SrAl₂Se₄ in No. 97 / HSEsol / formation enthalpy: -1.43 eV atom⁻¹
Cs3Au(CN)2 in P-3m1 / hybrid DFT (HSE06) / calculated minimum direct energy gap: 3.84 eV
Tl₂CdTe₂ in No. 166 / r2SCAN+rVV10 / calculated E_gap: 0.00 eV
Lu₂S₃ in No. 167 / r2SCANh / total magnetic moment per atom: 0.00 μ_B/atom
Ca₂MnCoH₈ in No. 38 / DFT-PBEsol / volume: 8.3 Å³ per atom
Y₂Co₁₁Ni₆ in No. 166, double counting: fixed, kelvin: 600 / PBEsol+DMFT at 600 K with a fixed double counting / magnetic-ion share of the DMFT DOS at the gap edge where that share is smaller (0 if gapless or if a wide band sets the gap): 0.0 %
Na₅Tl₂Cl₇ in No. 65 / DFT (r2SCAN) / density ρ: 3.63 g cm⁻³ / energy relative to competing phases: 31 meV atom⁻¹ / crystal binding energy relative to isolated atoms: 3.13 eV atom⁻¹
Fe₃Be₂Ge in No. 164 / DFT (r2SCAN) / total magnetic moment per atom: 1.16 μ_B/atom
RbInTe2 in I4/mcm / r2SCAN+rVV10 / bulk elastic modulus: 21 GPa
GdZnSi in No. 194 / DFT (r2SCAN) / volume: 20.0 Å³ per atom
La2NiAs2 in P63/mmc / DFT (r2SCAN) / volume: 24.1 Å³ per atom
RbMnCrF6 in Imma / DFT-PBE / calculated E_gap: 1.03 eV
NaLaSe₂ in No. 166 / DFT (r2SCAN) / formation enthalpy: -2.02 eV atom⁻¹
PdAsSe in P213 / hybrid DFT (HSE06) / calculated E_gap: 0.00 eV
Y₄Zr₃O₁₂ in No. 2 / hybrid DFT (HSE06) / calculated E_gap: 5.83 eV
RbPb3 in P63/mmc / DFT (r2SCAN) / total magnetic moment per atom: 0.00 μ_B/atom
CsAuC₂ in No. 123 / hybrid DFT (HSE06) / total magnetic moment per atom: 0.00 μ_B/atom
Cs₂PbPdCl₆ in No. 225 / r2SCANh / volume: 30.4 Å³ per atom
K2CrF6 in P63mc / r2SCAN+rVV10 / density ρ: 3.23 g cm⁻³ / energy relative to competing phases: 8 meV atom⁻¹ / crystal binding energy relative to isolated atoms: 4.27 eV atom⁻¹
TiTaTeI₇ in No. 3 / hybrid DFT (HSE06) / calculated minimum direct energy gap: 0.67 eV
CoAlSi in Pnma / DFT (r2SCAN) / largest atom-resolved magnetic moment: 0.27 Bohr magnetons / J_s: 0.07 T / modulus of the electron spin polarization P(E_F): 50 % / energy change from FM to the most stable non-FM ordering: 9.1 meV per magnetic atom
ZnCr2TeSe3 in R-3m / DFT (r2SCAN) / formation enthalpy: -0.75 eV atom⁻¹
YbMg₂Sb₂ in No. 164 / r2SCAN+rVV10 / density ρ: 5.62 g cm⁻³ / energy relative to competing phases: -91 meV atom⁻¹ / crystal binding energy relative to isolated atoms: 3.14 eV atom⁻¹ / total density of states (TDOS) at E_F: 0.17 per eV per atom
Ba₃Fe₂RhO₉ in No. 186 / r2SCANh / formation enthalpy: -2.12 eV atom⁻¹
Cr₂CF₂ in No. 164 / r2SCAN+rVV10 / volume: 10.5 Å³ per atom
BaSrAsI in No. 164 / DFT (r2SCAN) / high-frequency dielectric constant ε_∞ (r2SCAN): 5.31
Na₂TcI₆ in No. 12 / r2SCAN+rVV10 / largest atom-resolved magnetic moment: 2.32 Bohr magnetons / J_s: 0.00 T / energy change from FM to the most stable non-FM ordering: -10 meV per magnetic atom
Sc₄Pt₇Ga₆ in No. 229 / DFT-PBE / volume: 16.8 Å³ per atom
Ag7O8 in Pm-3 / DFT (r2SCAN) / formation enthalpy: -0.08 eV atom⁻¹
PtBe₂ in No. 129 / DFT (r2SCAN) / G: 51 GPa / modulus of elasticity: 138 GPa
NaLiAg2I4 in I-4m2 / DFT (r2SCAN) / formation enthalpy: -0.83 eV atom⁻¹
Au(AsF₆)F₂ in No. 2 / r2SCAN+D4 / volume: 14.0 Å³ per atom